Calculated properties

Task: estimate the r2SCAN ΔSCF result for Os on Ga's site in wurtzite GaN [P63mc] (charge +1, atom: Ga with 4 N at 1.93 to 1.98 Å, 3.2 Å from the defect) (remark: such values missed their lab check, which had only other elements).
Answer: core-level Ga 2p binding-energy shift (relative to the perfect crystal) 0.39 eV, initial-state part of the Ga 2p shift (relative to the perfect crystal) 0.48 eV and final-state (screening) part of the Ga 2p shift (relative to the perfect crystal) -0.09 eV

Q: What does r2SCAN ΔSCF give for a Ga atom (neighbours O at 1.83, 1.83, 1.84 and 1.92 Å; nearest metal Zn at 3.05 Å) in gallium zinc oxide (amorphous, 1 Ga per 2 Zn) (pristine, quenched model 3) (remark: not checked against measurements; a learned potential made the glass)?
A: The core-level Ga 2p binding-energy shift (relative to its element's mean in the defect-free film) is -0.33 eV.

Q: What does r2SCAN ΔSCF give for a Ga atom (neighbours O at 1.83, 1.85, 1.88 and 1.91 Å; nearest metal Ga at 2.90 Å; 1.93 Å from the defect) at an O vacancy (charge +2; the missing O was bonded to 2 Ga and 1 Zn; nearest metals Zn at 1.9 Å, Ga at 1.9 Å, Ga at 3.0 Å, Zn at 3.3 Å and Ga at 3.5 Å) in gallium zinc oxide (amorphous, 2 Ga per 1 Zn) (remark: not checked against measurements; a learned potential made the glass; without the cell's charged background, about 0.2 eV higher per unit of positive charge)?
A: The core-level Ga 2p binding-energy shift (relative to its element's mean in the defect-free film) is 0.83 eV.

Q: What does LAK ΔSCF on r2SCAN geometries give for a Ga atom (neighbours O at 1.85, 1.91, 2.04 and 2.09 Å; H at 1.62 Å; nearest metal In at 3.07 Å; 1.62 Å from the defect) at an O vacancy holding one H (charge -1; as H on metal; the missing O was bonded to 2 In and 1 Ga; nearest metals Ga at 1.9 Å, In at 2.3 Å, In at 2.3 Å, In at 3.3 Å and In at 3.5 Å) in amorphous In-Ga-Zn oxide (In:Ga:Zn = 3:2:1) (remark: not checked against measurements; a learned potential made the glass; it may ionize in a larger cell; metals trap two of the electrons, and in HSE06 such forms are almost never as stable as charge +1; without the cell's charged background, about 0.2 eV higher per unit of positive charge)?
A: The core-level Ga 2p binding-energy shift (relative to its element's mean in the defect-free film) is -0.20 eV.

Task: estimate the LAK ΔSCF on r2SCAN geometries result for a Ga atom (neighbours O at 1.82, 1.84 and 1.88 Å; H at 1.58 Å; nearest metal Ga at 3.03 Å; 1.58 Å from the defect) at an O vacancy holding one H (charge +1; as H on metal; the missing O was bonded to 3 Ga; nearest metals Ga at 1.7 Å, Ga at 1.9 Å, Ga at 2.3 Å, Ga at 3.0 Å and Ga at 3.7 Å) in amorphous Ga2O3 (remark: not checked against measurements; a learned potential made the glass; without the cell's charged background, about 0.2 eV higher per unit of positive charge).
Answer: core-level Ga 2p binding-energy shift (relative to its element's mean in the defect-free film) 0.31 eV

Q: What does r2SCAN ΔSCF give for the metal atom (of those within 4 Å) whose 1s level changes most at interstitial H (charge +1) in indium gallium oxide (amorphous, 1 In per 5 Ga) (remark: not checked against measurements; a learned potential made the glass; without the cell's charged background, about 0.2 eV higher per unit of positive charge; some sites include a lasting rearrangement of the glass)?
A: The core-level Ga 2p binding-energy shift (relative to its element's mean in the defect-free film, mean over 24 sites where that is Ga) is 0.17 eV, the core-level Ga 2p binding-energy shift (relative to its element's mean in the defect-free film, lowest of 24 sites where that is Ga) is -0.31 eV, the core-level Ga 2p binding-energy shift (relative to its element's mean in the defect-free film, highest of 24 sites where that is Ga) is 0.86 eV, the core-level Ga 2p binding-energy shift (relative to its element's mean in the defect-free film, mean over the 16 sites where it's bonded to 4 O) is 0.18 eV, the core-level Ga 2p binding-energy shift (relative to its element's mean in the defect-free film, mean over the 6 sites where it's bonded to 5 O) is 0.15 eV and the core-level In 3d binding-energy shift (relative to its element's mean in the defect-free film, mean over 8 sites where that is In) is -0.05 eV.

Q: What does r2SCAN ΔSCF give for a Ga atom (neighbours O at 1.86, 1.91, 1.91 and 2.00 Å; H at 1.77 Å; nearest metal In at 3.01 Å; 1.77 Å from the defect) at an O vacancy holding two H (charge 0; as two H on metals; the missing O was bonded to 1 In and 2 Ga; nearest metals Ga at 2.0 Å, Ga at 2.1 Å, In at 2.4 Å, In at 2.9 Å and Ga at 3.6 Å) in indium gallium oxide (amorphous, 2 In per 1 Ga) (remark: not checked against measurements; a learned potential made the glass)?
A: The core-level Ga 2p binding-energy shift (relative to its element's mean in the defect-free film) is 0.00 eV.

Task: estimate the LAK ΔSCF on r2SCAN geometries result for a Ga atom (with a share of the trapped electrons; neighbours O at 1.90, 1.90 and 1.96 Å; nearest metal Ga at 2.64 Å; 1.52 Å from the defect) at an O vacancy (charge 0; the missing O was bonded to 3 Ga; nearest metals Ga at 1.5 Å, Ga at 1.8 Å, Ga at 2.4 Å, Zn at 3.2 Å and Ga at 3.5 Å) in amorphous Ga-Zn oxide (Ga:Zn = 5:1) (remark: not checked against measurements; a learned potential made the glass).
Answer: core-level Ga 2p binding-energy shift (relative to its element's mean in the defect-free film) -0.26 eV

Task: estimate the PBEsol ΔSCF on r2SCAN geometries result for the complex formed by a gallium-on-germanium substitution and an antimony-on-germanium substitution in rutile germanium(IV) oxide [P4<sub>2</sub>/mnm] (charge 0, atom: Ga with 6 O at 1.90 to 1.97 Å, part of the defect) (remark: such values missed their lab check, which had only other elements).
Answer: core-level Ga 2p binding-energy shift (relative to Ga on Ge's site at charge -1) 0.41 eV

Task: estimate the HSE06 ΔSCF result for a Ga atom (bonded to 3 N at 1.95 to 1.97 Å; 1.9 Å from the defect's centre; 3.5 Å into the Al0.25Ga0.75N from the interface at the Ga face (0001) of Al0.25Ga0.75N) at an N vacancy (charge +1; 4.0 Å into the Al0.25Ga0.75N from the interface at the Ga face (0001) of Al0.25Ga0.75N) in a stack of Al<sub>0.25</sub>Ga<sub>0.75</sub>N(0001) with an overlayer of Al<sub>2</sub>O<sub>3</sub> (remark: atoms' shifts narrowly missed their lab check; one small model of the interface; the glass has partly ordered).
Answer: core-level Ga 2p binding-energy shift (relative to the same atom without the defect) 0.45 eV

Q: What does LAK ΔSCF on r2SCAN geometries give for a Ga atom (neighbours O at 1.83, 1.83, 1.87 and 1.90 Å; nearest metal Ga at 3.10 Å) in amorphous In-Ga-Zn oxide (In:Ga:Zn = 1:2:1) (defect-free, quenched sample 5) (remark: not checked against measurements; a learned potential made the glass)?
A: The core-level Ga 2p binding-energy shift (relative to its element's mean in the defect-free film) is 0.20 eV.

Q: What does PBEsol ΔSCF on HSE06 geometries give for a Ga atom (bonded to 3 N at 1.95 to 1.97 Å and 1 O at 1.96 Å; 5.3 Å from the defect's centre; 0.8 Å into the GaN from the interface at the Ga face (0001) of GaN) at a Ga vacancy (charge 0; spin moment 3 μB; 6.1 Å into the GaN from the interface at the Ga face (0001) of GaN) in a stack of GaN(0001) with an overlayer of Al<sub>2</sub>O<sub>3</sub> (remark: atoms' shifts narrowly missed their lab check; one small model of the interface; the glass has partly ordered; the mean of any spin-split line)?
A: The core-level Ga 2p binding-energy shift (relative to the mean line inside the GaN without the defect) is 0.30 eV.

Task: estimate the r2SCAN ΔSCF result for a Ga atom (neighbours O at 1.82, 1.85, 1.86 and 1.87 Å; nearest metal Zn at 2.94 Å) in amorphous indium gallium zinc oxide with an atomic ratio of In:Ga:Zn = 5:1:6 (pristine, quenched model 7) (remark: not checked against measurements; a learned potential made the glass).
Answer: core-level Ga 2p binding-energy shift (relative to its element's mean in the defect-free film) -0.08 eV

Q: What does HSE06 ΔSCF give for a Ga atom (bonded to 3 N at 1.90 to 1.91 Å and 1 S at 2.25 Å; bonded to the added S; 1.5 Å into the GaN from the interface at the N face (000-1) of GaN) at an N dangling bond (backed by three Ga) with S in place of the N (charge 0; 0.4 Å into the GaN from the interface at the N face (000-1) of GaN) in a stack of GaN/SiO<sub>2</sub> heterostructure formed on the polar surfaces of GaN (remark: atoms' shifts narrowly missed their lab check; one small model of the interface)?
A: The core-level Ga 2p binding-energy shift (relative to the mean line inside the GaN without the defect) is 0.05 eV.

Q: What does r2SCAN ΔSCF give for the complex formed by a silicon-on-arsenic substitution and a zinc-on-gallium substitution in zinc-blende gallium monoarsenide (charge 0, atom: Ga with 1 Si at 2.38 Å and 3 As at 2.46 to 2.50 Å, 2.4 Å from the defect) (remark: such values missed their lab check, which had only other elements; one k-point can split like atoms by about 0.3 eV; less sure, as charge may have moved towards the hole)?
A: The core-level Ga 2p binding-energy shift (relative to the perfect crystal) is -0.42 eV and the final-state (screening) part of the Ga 2p shift (relative to the perfect crystal) is -0.11 eV.

Task: estimate the LAK ΔSCF on r2SCAN geometries result for a Ga atom (with a share of the trapped electrons; neighbours O at 1.84, 1.89 and 1.93 Å; nearest metal Ga at 2.44 Å; 1.74 Å from the defect) at an O vacancy holding one H (charge -1; as H on metal; the missing O was bonded to 2 Ga and 1 Zn; nearest metals Ga at 1.5 Å, Ga at 1.7 Å, Zn at 2.1 Å, Zn at 3.2 Å and Zn at 3.4 Å) in amorphous In-Ga-Zn oxide (In:Ga:Zn = 1:1:2) (remark: not checked against measurements; a learned potential made the glass; metals trap two of the electrons, and in HSE06 such forms are almost never as stable as charge +1; without the cell's charged background, about 0.2 eV higher per unit of positive charge).
Answer: core-level Ga 2p binding-energy shift (relative to its element's mean in the defect-free film) -0.81 eV